## CoFe7 (Fmmm, no. 69), (110) slab, 4.0 Å thick layer
DFT-PBEsol results
average nearest-neighbour interatomic distance: 2.351 Å
film thickness (nucleus to nucleus): 3.035 Å
shortest interatomic contact: 2.349 Å

## FeLiCs2Cl6, (110)-oriented slab, about 14 Å thick, with iodine in place of the outermost chlorine
DFT-PBEsol results
average nearest-neighbour interatomic distance: 2.640 Å
vertical height h between the lowest and highest atoms: 14.92 Å
distance from a substituted site to the nearest host atom in the film: 2.728 Å

## Ga4GeSb2Te (I-42m, no. 121), (100) slab, 15.1 Å thick layer
DFT-HSE06 results
average nearest-neighbour interatomic distance: 2.522 Å
film thickness (nucleus to nucleus): 13.07 Å
shortest interatomic contact: 2.401 Å

## Sc4WRu5 (P4/mmm), (101) surface, 12.3 Å film
DFT-r2SCAN results
average nearest-neighbour interatomic distance: 2.623 Å
film thickness (nucleus to nucleus): 11.58 Å
shortest interatomic contact: 2.383 Å

## NbTa2AsP2, (010)-oriented slab, approximately 15 Å in thickness, {10-10}-oriented in the parent hexagonal frame, vanadium in place of the outermost tantalum
DFT-PBEsol results
average nearest-neighbour interatomic distance: 2.476 Å
vertical height h between the lowest and highest atoms: 13.27 Å
distance from a substituted site to the nearest host atom in the film: 2.329 Å

## Ag3Rh2Mg4 (P-3m1, no. 164), (10-10) slab, 7.7 Å thick layer
DFT-r2SCAN results
average nearest-neighbour interatomic distance: 2.640 Å
film thickness (nucleus to nucleus): 6.679 Å
shortest interatomic contact: 2.542 Å

## rock-salt SnTe, (11-20) slab, 13.3 Å thick layer
DFT-PBEsol results
average nearest-neighbour interatomic distance: 2.984 Å
film thickness (nucleus to nucleus): 11.25 Å
shortest interatomic contact: 2.971 Å

## Zn2MgN2 (P-3m1, no. 164), (11-20) slab, 5.0 Å thick layer
DFT-r2SCAN results
average nearest-neighbour interatomic distance: 2.036 Å
film thickness (nucleus to nucleus): 3.387 Å
shortest interatomic contact: 1.958 Å